Calculated properties

DFT-r2SCAN predicts that an O atom (bonded to 1 In and 2 Ga; 3.21 Å from the defect) at interstitial H (charge -1; as H on metal; nearest metals In at 1.8 Å, In at 2.1 Å, Zn at 2.9 Å, In at 3.4 Å and In at 3.5 Å) in amorphous InGaZnO4 of low density (5.53 g/cm³) (remark: such values missed their lab check; a learned potential made the glass; usually not the lowest form at this charge) has a C_Q(¹⁷O) of 5.71 MHz and an electric field gradient asymmetry parameter of 0.30.